Formula	Space group	System	Functional	Remark	Result
MoReS3Se	Pmm2	point defect Bi_Re (next to 4 S and 2 Se), 1 in 4	r2SCAN+D3(BJ)	-	DOS within ~0.4 eV of E_F 0.361 states/eV per atom
NSnTi2	P63/mmc	-	r2SCAN+SOC	-	DOS within ~0.4 eV of E_F 0.631 states/eV per atom
Ag9BiIn2	P4/mmm	neutral point defect C_i, 24-atom cell	MVS	-	DOS within ~0.4 eV of E_F 0.265 states/eV per atom
Al2Au4CuMg	R-3m	neutral point defect O_i, 32-atom cell	TASK	-	DOS within ~0.4 eV of E_F 0.239 states/eV per atom
S3Sc2Zr	P63/mmc	neutral point defect V_S (next to 3 Sc and 3 Zr), 36-atom cell	HSE06	-	DOS within ~0.4 eV of E_F 0.376 states/eV per atom
Ba2HfNbO6	I4/mmm	Se substituting for O, 1 in 18	r2SCAN-L	-	DOS within ~0.4 eV of E_F 0.279 states/eV per atom
ScHf2Mn9	C2/m	neutral Mn-on-Hf antisite, 36-atom cell	r²SCAN	-	DOS within ~0.4 eV of E_F 0.832 states/eV per atom; near-E_F spin polarization -42.52 %; cell spin magnetic moment 87.21 Bohr magnetons; max. atomic spin moment m_s 3.912 Bohr magnetons
LaPdSi	P213	-	r2SCAN+SOC	-	DOS within ~0.4 eV of E_F 0.506 states/eV per atom
AuLa2MnN	P4/mmm	point defect Co_Mn, 25% Co	r²SCAN	doubtful	DOS within ~0.4 eV of E_F 0.666 states/eV per atom; near-E_F spin polarization -1.94 %; cell spin magnetic moment 8.055 Bohr magnetons; max. atomic spin moment m_s 3.321 Bohr magnetons
Ba8AuN2	P-1	-	AM05	-	DOS within ~0.4 eV of E_F 0.582 states/eV per atom
BGe2Ru2Sr	P4/mmm	-	optB88-vdW	-	DOS within ~0.4 eV of E_F 0.423 states/eV per atom
Pt3Ti5	Cmmm	neutral point defect V_Pt (next to 4 Pt and 8 Ti), 32-atom cell	r2SCAN+SOC	-	DOS within ~0.4 eV of E_F 1.236 states/eV per atom
NbW7	R-3m	neutral W-on-Nb antisite, 32-atom cell	r²SCAN	-	DOS within ~0.4 eV of E_F 0.384 states/eV per atom
Cr9Mo4	R-3m	-	optB88-vdW	-	DOS within ~0.4 eV of E_F 1.231 states/eV per atom
NbPt2Ru	P4/mmm	point defect Co_Ru, 1 in 8	r²SCAN	-	DOS within ~0.4 eV of E_F 0.545 states/eV per atom; near-E_F spin polarization -6.16 %; cell spin magnetic moment 2.012 Bohr magnetons; max. atomic spin moment m_s 1.790 Bohr magnetons
Mo8Si6TaV	C2	-	PBEsol	-	DOS within ~0.4 eV of E_F 0.631 states/eV per atom